Compound; Space group; Case; Functional; Remark; Result
NbGa; I4₁/amd; (110) surface plane, 7.7 Å film; DFT (r2SCAN); -; workfunction 4.60 eV
MgZrNi₂; Fm3̄m; (110) surface plane, 8.7 Å film; DFT-PBEsol; -; workfunction 3.91 eV
Sn3Ge3S4Se8; -; sheet; r²SCAN+D3(BJ); -; CBM effective mass 0.38 m0
Sc₆Au₅Ag; -; slab cut parallel to the (010) plane, about 7 Å thick ({110} on the underlying cubic axes), with Li for the outermost Au; DFT (r2SCAN); -; workfunction 3.53 eV
Na₆Np₂O₇N; P1; far pair; PBEsol+U; -; "total spin magnetic moment of the cell 6 μB; maximum local spin moment 2.225 μB"
RbKMgH₄; I4mm; (100) surface plane, 10.1 Å film; sX-LDA; doubtful: it includes the strain energy of another functional's geometry; surface formation energy 0.43 J m⁻²
In5Ga3Te2Se6; P1; Sn substituting for In (site 1 of 5), 1 in 10; optPBE-vdW; -; calculated energy of the lowest unoccupied state relative to the highest occupied state 0.000 eV
Co5Ga6; Immm; -; DFT (r2SCAN); -; average volume per atom 12.3 Å3/atom
Pb2SeTe; I41/amd; (101) surface, 11.2 Å film; LAK; -; E_vac − E_CBM 3.41 eV
CrPt₄Cu₃; C2/m; palladium on the copper site (Pd_Cu) (next to 4 Cr and 8 Pt), 1 in 12; DFT-PBEsol; -; "unit-cell parameter a 5.459 angstrom; unit-cell parameter b 5.459 angstrom; unit-cell parameter c 7.726 angstrom; average nearest-neighbor distance at the 12-coordinate dopant site 2.692 angstrom; change in average atomic volume 0.675 %"
CsO₃Br; R3m; (112̄0) surface plane, 6.4 Å film; DFT (r2SCAN); -; calculated band-gap energy 4.95 eV
Nb₂B₃; Cmcm; (001) surface plane, 7.8 Å film; vdW-DF-C09; -; average DOS within approximately ±0.2 eV of the Fermi level 0.300 states/eV per atom